Calculated properties

surface obtained by adding 0.8 HBr units per nm² to clean Si(100) with p(2×2) dimer buckling, recoil ejection of Br from the surface, kick along the outward normal to the Br atom, which has 1 Br-Si bond to the surface and is outermost, 1.18 nm² cell at 0 K
functional: DFT-r2SCAN
Br–Si distance (bond to the surface, before recoil): 2.25 angstrom
net Bader charge of the kicked bromine atom prior to recoil: -0.67 e